DFT results

## Sc3Ge4 (Cmcm), neutral Sc vacancy (7-fold site), 42-atom cell
GGA-PBEsol results
density of states within about 0.4 eV of the Fermi level: 0.448 states/eV per atom

## hexagonal Au₂Zn₃Sn₂ (P6₃/mmc), neutral oxygen interstitial, 42-atom simulation cell
vdW-DF3-opt2 results
density of states within about 0.4 eV of the Fermi level: 0.313 states/eV per atom

## monoclinic AlB₇N₄P₄ (Cm)
r2SCAN+D3(BJ) results
density of states within about 0.4 eV of the Fermi level: 0.062 states/eV per atom

## hexagonal HfZr₇N₈ (P6̄m2), oxygen-for-nitrogen substitution (site 1 of 4), doped with 4.17% oxygen
r²SCAN results
density of states within about 0.4 eV of the Fermi level: 0.266 states/eV per atom

## triclinic Ta₂NbMo₂S₁₀ (P1), antimony-for-sulfur substitution (site 5 of 10), 1/20 substitution
rev-vdW-DF2 results
density of states within about 0.4 eV of the Fermi level: 0.427 states/eV per atom

## tetragonal ZrV₂Ga₄ (I4/mmm)
HLE17 results
density of states within about 0.4 eV of the Fermi level: 0.558 states/eV per atom

## rhombohedral BaSr₂Cu (R3m), potassium-for-strontium substitution (site 2 of 2), 1/14 substitution
HSE06 results
density of states within about 0.4 eV of the Fermi level: 0.884 states/eV per atom

## TiTaCr4 (F-43m), Sc substituting for Ti, 1 in 4
GGA-PBEsol results
density of states within about 0.4 eV of the Fermi level: 0.688 states/eV per atom

## trigonal TiPtTe₄ (P3̄m1), antimony-for-tellurium substitution (next to 3 Ti), 1/16 substitution
r²SCAN results
remark: doubtful
density of states within about 0.4 eV of the Fermi level: 0.346 states/eV per atom

## cubic MnNi₃S₄ (P4̄3m)
LDA results
density of states within about 0.4 eV of the Fermi level: 0.581 states/eV per atom

## triclinic CdBiSb (P1)
HSE06 results
density of states within about 0.4 eV of the Fermi level: 0.336 states/eV per atom

## rhombohedral Rh₄SiP (R3̄m), antimony-for-phosphorus substitution, 1/4 substitution
BEEF-vdW results
density of states within about 0.4 eV of the Fermi level: 0.601 states/eV per atom

## tetragonal CaRuIrSi₂ (I4̄m2), neutral iridium-site vacancy, 25-atom simulation cell
r2SCAN+SOC results
density of states within about 0.4 eV of the Fermi level: 0.465 states/eV per atom

## hexagonal Ni₂Ge (P6₃/mmc)
MS-B86bl results
density of states within about 0.4 eV of the Fermi level: 0.570 states/eV per atom

## monoclinic Mo₃Al₈ (C2/m), cadmium-for-aluminum substitution (site 2 of 4), 1/24 substitution
SG4 results
density of states within about 0.4 eV of the Fermi level: 0.304 states/eV per atom

## SnGe13 (Imm2), neutral Sn-on-Ge antisite (site 6 of 7), 28-atom cell
GGA-PBEsol results
density of states within about 0.4 eV of the Fermi level: 0.053 states/eV per atom

## rhombohedral Mg₈LaSb₆ (R3̄)
optB86b-vdW results
density of states within about 0.4 eV of the Fermi level: 0.228 states/eV per atom

## D022 NbAl₃ (I4/mmm), indium-for-aluminum substitution (site 2 of 2), doped with 6.67% indium
LDA results
density of states within about 0.4 eV of the Fermi level: 0.190 states/eV per atom

## Sc4RhNi2 (R-3m), neutral Ni interstitial, 28-atom cell
LDA results
density of states within about 0.4 eV of the Fermi level: 0.703 states/eV per atom

## ZrAg3S4 (P-43m), neutral Ag-on-Zr antisite, 32-atom cell
r²SCAN results
remark: doubtful: the average over energy may be far from the value at the Fermi level itself, and can even change the other way
density of states within about 0.4 eV of the Fermi level: 0.681 states/eV per atom

## tetragonal Pd₂Au₂Al (I4/mmm), indium-for-aluminum substitution, 1/5 substitution
HSE06 results
density of states within about 0.4 eV of the Fermi level: 0.251 states/eV per atom

## MAX-phase Zr₂InN, phosphorus-for-nitrogen substitution, doped with 25% phosphorus
TPSS results
density of states within about 0.4 eV of the Fermi level: 0.431 states/eV per atom

## cubic Ta₇Nb₉ (Pm3̄m)
r²SCAN results
density of states within about 0.4 eV of the Fermi level: 1.324 states/eV per atom

## Cr4Hf2Ge5 (Ibam), neutral Cr-on-Hf antisite, 44-atom cell
GGA-PBEsol results
density of states within about 0.4 eV of the Fermi level: 0.784 states/eV per atom
spin polarisation near the Fermi level: 1.59 %
net spin moment of the cell: 5.555 μB
largest spin moment on one atom: 2.526 μB

## trigonal RhNi₃Se₈ (P3̄m1), neutral selenium-site vacancy (next to 2 Ni and 1 Rh), 36-atom simulation cell
rVV10 results
density of states within about 0.4 eV of the Fermi level: 0.484 states/eV per atom

## B2 MnPd (Pm3̄m), indium-for-manganese substitution, 1/16 substitution
r²SCAN results
density of states within about 0.4 eV of the Fermi level: 0.477 states/eV per atom
spin polarisation near the Fermi level: -4.38 %
net spin moment of the cell: 4.429 μB
largest spin moment on one atom: 4.124 μB

## tetragonal Fe₄Al₃Ge (P4/mmm), lead-for-aluminum substitution (site 2 of 2), 1/12 substitution
GGA-PBEsol results
density of states within about 0.4 eV of the Fermi level: 1.008 states/eV per atom
spin polarisation near the Fermi level: -36.35 %
largest spin moment on one atom: 0.685 μB

## trigonal TaNb₇N₄ (P3m1), oxygen-for-nitrogen substitution (site 2 of 4), 1/16 substitution
r²SCAN results
density of states within about 0.4 eV of the Fermi level: 0.449 states/eV per atom

## trigonal Y₃IrRhPtZn₃ (P3)
r2SCAN+SOC results
density of states within about 0.4 eV of the Fermi level: 0.530 states/eV per atom

## tetragonal NbMo₃ (P4/mmm), neutral niobium-site vacancy, 32-atom simulation cell
MS-B86bl results
density of states within about 0.4 eV of the Fermi level: 0.674 states/eV per atom

## triclinic Pt₅Cu₄ (P1)
MS0 results
density of states within about 0.4 eV of the Fermi level: 0.808 states/eV per atom

## cubic AgSbH₆ (Fm3̄m)
HSE06 results
density of states within about 0.4 eV of the Fermi level: 0.107 states/eV per atom